When the reaction Ru(EtCp)2 → C14H17Ru* + H* (by C-H scission, on the surface's metal atoms; Ru(EtCp)2 = bis(ethylcyclopentadienyl)ruthenium) at a full inhibitor layer of CF3C2H4SH (bound by CF3C2H4SH → C3H4SF3* + ½ H2; 5.6 per nm²) on bare TiN(100) (1.78 nm² cell, gas at 10 Pa) is calculated with transition-state theory on optB88-vdW//r2SCAN+rVV10 (remark: not checked against measurements; from a constrained structure, not a true saddle; the final products' energy is unknown; with estimated vibrations), the log10 of the site-normalized net reaction rate in s⁻¹ at 150 °C, with competing channels neglected is -70.5, the log10 of the site-normalized net reaction rate in s⁻¹ at 250 °C, with competing channels neglected is -57.2 and the log10 of the site-normalized net reaction rate in s⁻¹ at 350 °C, with competing channels neglected is -48.1.

We ran ωB97M-V//r2SCAN+rVV10 on the reaction Ru(tmm)(CO)3 → Ru(tmm)(CO)2* + CO (Ru(tmm)(CO)3 = tricarbonyl(trimethylenemethane)ruthenium) at a full inhibitor layer of 1,2-ethanedithiol (bound by ethanedithiol + NH2* → C2H5S2* + NH3; 3.4 per nm²), less one molecule per cell, on amorphous Si3N4 with 4.3 NH2 and 4.3 NH per nm² (1.16 nm² cell) (remark: not checked against measurements; an unconfirmed saddle; its edge-sharing tetrahedra may be unusually reactive; one patch of a glass that a learned potential made; the reference layer relaxed to a lower form; the slab has a lower form) and found that its transition-state energy relative to the separated reactants is 1.15 eV and its ETS(inhibited) − ETS(uninhibited), each at its best site is 0.30 eV.

When the reaction Mo(PhEt)2 → Mo(PhEt)* + PhEt (Mo(PhEt)2 = bis(ethylbenzene)molybdenum) on (101) face of α-cristobalite (SiO2) bearing 4.9 single silanol groups per square nanometer (A = 1.63 nm², P = 10 Pa) is calculated with transition-state theory on ωB97M-V//r2SCAN+rVV10 (remark: r2SCAN+rVV10 missed its lab check on sticking probabilities; a lower path may exist; the products lie above the transition state), the log10 of the rate constant from the adsorbed state in s⁻¹ at 250 °C is -12.6.

We ran transition-state theory on optB88-vdW//r2SCAN+rVV10 on the reaction Ru(tmm)(CO)3 → Ru(tmm)(CO)2* + CO* (Ru(tmm)(CO)3 = tricarbonyl(trimethylenemethane)ruthenium) at a full inhibitor layer of butylamine (bound by BuNH2 → C4H10N* + ½ H2; 6.1 per nm²) on clean (111) facet of Cu (A = 1.48 nm², P = 10 Pa) (remark: not checked against measurements; a surface atom is drawn up, over an unknown barrier; from a constrained structure, not a true saddle; with estimated vibrations) and found that its log10 of the rate constant from the adsorbed state in s⁻¹ at 250 °C is -31.4.